When AlScY6N8 (P2/m) (+1.5% axial strain along [100] at fixed cross-section) is calculated with PET-MAD-S 1.6 (machine-learned potential), the strain energy is 2.627 meV atom⁻¹ and the uniaxial stress σ (positive in tension) is 4.103 GPa.

We ran PBEsol on Ti2NbZrSi4 (Pmmm) and found that its enthalpy of formation is -0.55 eV per atom.

When a sheet of BiPSeTe2 is calculated with r²SCAN (remark: doubtful), the ionization potential (IP) is 5.23 eV.

We ran PBE0 on rock-salt rubidium chloride (Fm-3m) and found that its calculated smallest direct gap is 7.004 eV. In the lab, it shows a band gap of 8.2 eV (NaCl type).